First-principles data

LaYCr2O6 in R3
functional: PBE0
magnetic moment: 0.0 μB per atom

MnSb2F12, sheet, +1.5% uniaxial strain in its plane, at right angles to a shortest lattice vector
functional: DFT (PBEsol)
magnetic moment: 0.3 μB per atom

trigonal NiBaLiF6 in P-31c
functional: PBE+U
magnetic moment: 0.3 μB per atom

orthorhombic Al9Mn3La2 in Cmcm
functional: DFT (PBE)
magnetic moment: 0.5 μB per atom